With PBEsol, we obtain for the band of the twist of SiH2 bonded to Cl and Ge (one mode per cell) at the reacting site after the step SiH2Cl2(g) → SiH2Cl* + Cl* (at neighbouring atoms of two dimers in one row (bare Ge and bare Ge)) on H/Si(001)-(2×1) (fully covered apart from the reacting sites) (2.4 nm² cell) (remark: the product may have lower forms) an ω_harm of 664 1/cm. With r²SCAN+rVV10, we obtain for the band of the torsion of CH3 bonded to C (one mode per cell) at the reacting site after the step O-H* + Si(nPr)Cl3 → O-Si(nPr)Cl2* + HCl on SiO₂(101) (α-cristobalite, 4.9 single silanols/nm²) (1.6 nm² cell) (remark: such values missed their lab check in r2SCAN+rVV10; the product may have lower forms; less sure, as it couples to atoms that were held) an ω_harm of 300 1/cm and a harmonic wavenumber with deuterium substituted for hydrogen of 216 1/cm.